Crystal; System; Method; Remark; Smallest-magnitude principal value of the ¹⁷⁷Hf hyperfine tensor [MHz]; Principal component of A(¹⁷⁷Hf) with the second-largest magnitude [MHz]; ¹⁷⁷Hf principal hyperfine coupling constant (largest in magnitude) [MHz]
ferroelectric orthorhombic HfO2; substitutional nitrogen on the oxygen site paired with substitutional nitrogen on the oxygen site, charge +1, spin 1/2, on the O site with 3 Hf at a mean 2.10 Å and the O site with 3 Hf at a mean 2.10 Å, about C1 symmetry, nucleus: Hf with 5 O at 2.03 to 2.19 Å and 2 N at 2.05 to 2.19 Å, 2.05 Å from the atom with the most spin; HSE; "the electron may be partly the host's own; the isotropic part lacks core polarization"; -11.0; -15.0; -15.6